Within r2SCAN, H interstitial migration in 4H-SiC (path: the lowest for long-range travel within one plane, charge +1) (remark: a rival form or path lies close; not checked against measurements) is found to have an activation volume for migration (positive when the barrier increases with pressure) of -0.8 Å³, a slope of migration energy vs. tensile biaxial strain in the (001) plane of 38 meV/%, a (∂E<sub>m</sub>/∂ε)_min over orientations, uniaxial stress along [100], tension positive of -10 meV/% and a largest (most positive) strain coefficient of the migration energy among orientations, under uniaxial tension along [100] of 65 meV/%.